Q: What does optB88-vdW//rev-vdW-DF2 give for the reaction RuOF4* + Al* → RuOF3* + AlF* on Ru(0001) (remark: this method puts whole depositions too far uphill)?
A: The ΔrE for separately adsorbed species is -2.09 eV.

Task: estimate the r2SCAN+rVV10//rev-vdW-DF2 result for the formation of 2 SiH3* from Si2H6* on Mo(110) at a precoverage of 4.5 N(CH3)2 nm⁻² (1.12 nm² of surface per periodic cell) (remark: not checked against measurements; it may split as it lands; the layer rearranges into a higher form than its reference, and a lower one may exist).
Answer: ΔrE for separately adsorbed species -3.29 eV